Simulation summary

crystal & symmetry & case & theory & result \\
\hline
MgTiAuAg & F-43m, no. 216 & - & hybrid DFT (HSE06) & electronic density of states near the Fermi level (within about 0.2 eV) 0.457 states/eV per atom; mean Fermi speed 4.734 10⁵ m/s \\
MgSc5Ir4 & P4/mmm, no. 123 & (110) slab, 6.6 Å thick film & DFT (r2SCAN) & specific surface energy 1.7 J/m2 \\